Computed values

DFT-LDA run on bct Sn (space group I4/mmm), (110) surface plane, film 5.0 angstroms in thickness finished: work function = 4.55 eV [measured: Sn (β, tetragonal, I41/amd): work function = 4.38 eV (photoelectric)]
PW91 run on titanium tantalum silicide (TiTaSi4) (space group Pmma) (remark: doubtful: it includes the strain energy of another functional's geometry) finished: energy of formation = -0.37 eV per atom
HSE06@PBE run on Li2GeO3 (space group Cmc21), (100) surface plane, film 9.6 angstroms in thickness finished: ionization potential = 7.57 eV
PBEsol+D3(BJ) run on Ga2Al3Sb4As (space group R3m), (11-20) surface, 8.7 Å film finished: calculated smallest direct gap = 1.160 eV
PBE+D3(BJ) run on neodymium lanthanum telluride (NdLaTe6) (space group Amm2), 2D sheet, 2 monolayers finished: mean distance to the nearest neighbour = 3.151 Å, height between the outermost atoms = 22.20 Å, mean spacing of the layers = 12.88 Å
GGA-PBE run on TiSiC2 (space group R3m), (11-20) surface plane, film 9.5 angstroms in thickness finished: ionization potential = 4.24 eV
DFT-LDA run on CuAu-ordered Ga2SbAs finished: volume = 24.9 Å³ per atom
rVV10 run on Sc2Ge2Se5 (space group P-3m1) finished: volume = 24.4 Å³ per atom
r2SCAN+D3(BJ) run on Hf-Cd compound HfCd (space group P4/nmm) finished: volume = 20.9 Å³ per atom
r²SCAN run on Sn2SSe3 (space group P3m1), Bi_S, site fraction 1/4 (remark: doubtful: it includes the strain energy of another functional's geometry) finished: substitution energy = 1.94 eV
GGA-PBEsol run on platinum selenide (PtSe2), Sb_Pt in a sheet, site fraction 1/12 finished: substitution energy = 0.94 eV
HSE run on anatase TiO2, (110) surface plane, film 9.3 angstroms in thickness finished: calculated smallest direct gap = 3.822 eV [measured: bulk TiO2 (anatase, I41/amd): smallest direct gap = 3.5 eV]